Calculated properties

* (101)-oriented α-cristobalite SiO2 with 4.9 single surface silanol groups per square nanometer, etch step (*O)3SiF + CH3F(g) → (*O)2SiF2 + *OCH3 (CH3F breaking the Si-O back bond), 1.63 nm² supercell: rev-vdW-DF2//r²SCAN+rVV10 (remark: r2SCAN+rVV10 missed its lab check on barriers) activation barrier (from the adsorbed state) 2.66 eV, transition-state energy (relative to the separated reactants) 2.24 eV, reverse barrier 1.94 eV
* gas-phase dissociation Ga(C5Me5)Me → Ga(C5Me5) + CH3: B2GP-PLYP-D3(BJ)//ωB97X-D3(BJ) (remark: not checked against measurements) bond dissociation energy at 0 K 0.32 eV
* tetragonal ZrSiO4 (I41/amd, no. 141), hydrogen interstitial complexed with the hydrogen interstitial (H_{i}–H_{i}), charge-state-specific ground-state geometry: HSE06 hybrid DFT (remark: the pair may not be bound; not checked against measurements) relaxation volume (charge -2, Fermi level at the valence band top) 7.1 Å³, relaxation volume (charge -2, Fermi level at the conduction band bottom) -1.7 Å³, slope of the formation energy with tensile biaxial strain in the (001) plane (charge -2, Fermi level at the valence band top) -98 meV/%, slope of the formation energy with tensile strain under uniaxial stress along [100] (charge -2, Fermi level at the valence band top, minimum over orientations) -74 meV/%, slope of the formation energy with tensile strain under uniaxial stress along [100] (charge -2, Fermi level at the valence band top, maximum over orientations) -20 meV/%
* HF adsorption on the bare tetragonal-phase SrTiO3(001) slab, TiO2 termination, coverage 0.83 per nm², reacted: split into F (on Ti) and H (on O), 1 F-H bond opened: rev-vdW-DF2//r²SCAN+rVV10 (remark: not checked against measurements; the real surface's reconstruction is left out; other products may be lower) reactive adsorption energy from the gas (negative if exothermic) -1.85 eV
* cubic Cu (Fm-3m, no. 225), chlorine interstitial (Cl_{i}): LAK + defect scattering theory residual resistivity in the dilute limit 8.20 μΩ cm per at.%
* interstitial N at the coincidence interface of Si-terminated NiSi2(111) with Ta-terminated WC-type TaN(0001), one solute atom per 0.88 nm², matched at 7:12 surface cells, rotated by 10.9°, TaN strained by -1% and -1%: RPBE (remark: the same calculation in r2SCAN missed its lab check; an idealized interface, with no sites tried inside the TaN; the conductor would break within itself first) Rice-Wang change in the work of separation per solute atom (negative if embrittling) (solute on the NiSi2 fracture surface) 1.38 eV
* clean NiAl(110) surface, C atom (bonded to 3 H and S) of intact adsorbed MeSH, adsorbate coverage of 1.08 per nm²: r²SCAN ΔSCF on r²SCAN+rVV10 geometries (remark: not checked against measurements) core-level C 1s binding-energy shift (relative to C bonded to 3 H and S in gaseous MeSH, after adding the adsorbate-free surface's work function) -1.51 eV, initial-state part of the C 1s shift (relative to C bonded to 3 H and S in gaseous MeSH, after adding the adsorbate-free surface's work function) 1.19 eV, final-state (screening) part of the C 1s shift (relative to C bonded to 3 H and S in gaseous MeSH, after adding the adsorbate-free surface's work function) -2.70 eV
* (111)-oriented CoSi2 with a bare surface ending in the atomic planes Si, Co, Si, C atom (bonded to 2 H and O, and to Si of the surface) of intact adsorbed HCHO, adsorbate coverage of 0.91 per nm²: PBEsol ΔSCF on r²SCAN+rVV10 geometries (remark: its lab check passed, but had no case like this) core-level C 1s binding energy (from the Fermi level, calibrated to one measured line) 285.10 eV